Computed values

According to optB88-vdW, iridium oxide (IrO₂) in P4₂/mnm ((110)-plane biaxial strain: -3.6%) has a density of states within about 0.2 eV of the Fermi energy of 0.458 states/eV per atom.
At the r²SCAN level, HgSnBiSb in I2₁2₁2₁ shows a density of states within about 0.2 eV of the Fermi energy of 0.073 states/eV per atom.
At the r²SCAN level, Zr₃As in Pm3̄n shows a density of states within about 0.2 eV of the Fermi energy of 1.191 states/eV per atom.
According to LDA, ordered PtTe₀.₂₅S₀.₇₅ in Pm has a density of states within about 0.2 eV of the Fermi energy of 0.472 states/eV per atom.
At the PBEsol level, Mg₂LaPd₂ in I4/mmm shows a density of states within about 0.2 eV of the Fermi energy of 0.468 states/eV per atom, a Voigt–Reuss–Hill shear modulus of 19.21 GPa, a polycrystalline Young's modulus (Hill) of 53.15 GPa, a c11 of 94.82 GPa, a c12 of 63.45 GPa and a c13 of 63.09 GPa.
According to AM05, TaVSn₂ in I4mm has a density of states within about 0.2 eV of the Fermi energy of 0.837 states/eV per atom and a mean Fermi speed of 3.181 10⁵ m/s.
According to HSE06, VRhZn in P4/nmm ((001) in-plane biaxial strain of -3%, no out-of-plane cell relaxation) (remark: doubtful: the average over energy may be far from the value at the Fermi level itself, and can even change the other way) has a density of states within about 0.2 eV of the Fermi energy of 0.301 states/eV per atom.
At the OFR2 level, RhPtCuAl in Pmmm shows a density of states within about 0.2 eV of the Fermi energy of 0.409 states/eV per atom and a mean Fermi speed of 3.671 10⁵ m/s.